First-principles data

According to r²SCAN+rVV10, the Mn$_3$N (11-22) surface (P6$_3$22) has a work function Φ of 3.76 eV. According to r2SCAN meta-GGA, Be$_3$Mo (R-3m) has a cell volume per atom of 9.6 Å^3/atom. According to r2SCAN meta-GGA, vanadium digermanide (VGe$_2$) (P6$_2$22) has a cell volume per atom of 14.5 Å^3/atom. At the r2SCAN meta-GGA level, Re$_2$Ti (I4/mmm) shows a formation energy of -0.40 eV atom⁻¹. According to r²SCAN+rVV10, Hg2Cd2TeS3 (C2) has a cell volume per atom of 27.4 Å^3/atom. According to r²SCAN+rVV10, defect chalcopyrite zinc aluminum telluride has a calculated E$_{gap}$ of 2.05 eV. At the r²SCAN+rVV10 level, rock-salt LaSb (Fm-3m) shows a shear modulus of 34 GPa and a tensile modulus of 85 GPa. According to HSE06 hybrid DFT, Bi$_2$Sr$_5$O$_2$ (P4/mmm) has a calculated smallest direct band-gap energy E$_g$,dir of 1.19 eV. According to r²SCAN+DMFT at 600 K with a fixed double counting, paramagnetic, NiLaGe$_3$ (I4mm) has a gap in the paramagnetic DMFT spectral function of 0.0 eV, a m*/m$_{DFT}$ from DMFT of 1.05, a Sommerfeld coefficient γ per formula unit from DMFT of 2.6 mJ/(mol K²), a largest equal-time local moment along one axis in DMFT of 0.98 μB and a largest long-lived local moment along one axis in paramagnetic DMFT of 0.02 μB. At the r²SCAN+rVV10 level, the AgKSe$_2$ (120) surface (Pmmm) shows a work function Φ of 3.85 eV. At the r²SCAN+rVV10 level, ZrSe5 (Cmcm) shows an average voltage vs. Li down to 0.05 V of 1.63 V, a Li storage capacity down to 0.05 V of 551 mAh/g and a ΔV/V$_0$ after Li uptake to a lower cutoff of 0.05 V of 83 %. According to r²SCAN+DMFT at 600 K with a fixed double counting, paramagnetic, Cu$_3$NiLa$_2$ (Pmm2) has a gap in the paramagnetic DMFT spectral function of 0.0 eV, a m*/m$_{DFT}$ from DMFT of 1.04, a largest equal-time local moment along one axis in DMFT of 0.95 μB and a largest long-lived local moment along one axis in paramagnetic DMFT of 0.04 μB.